Computed values

An O atom (bonded to 1 In, 1 Ga and 1 Zn at 1.82 to 2.05 Å) in low-density a-InGaZnO4 (ρ = 5.24 g/cm³) (defect-free, quenched sample 8) was studied in r²SCAN (remark: such values missed their lab check; a learned potential made the glass), where its ¹⁷O C_Q equals 5.85 MHz and its EFG tensor asymmetry equals 0.26.
Within HSE06 on r²SCAN geometries, an O atom (bonded to 2 In and 1 Ga; 3.68 Å from the defect) at interstitial H (charge -1; as H on metal; nearest metals Zn at 1.6 Å, Zn at 1.9 Å, Zn at 2.8 Å, Zn at 3.0 Å and In at 3.1 Å) in amorphous mixed oxide of indium, gallium and zinc in the atomic proportions 2:1:3 (remark: such values missed their lab check; a learned potential made the glass; the structure isn't a minimum in HSE06; usually not the lowest form at this charge) is found to have a ¹⁷O C_Q of 4.80 MHz.